Within r2SCAN+rVV10, hexagonal AgAlTi (space group P6₃/mmc) is found to have an energy of formation of -0.16 eV per atom.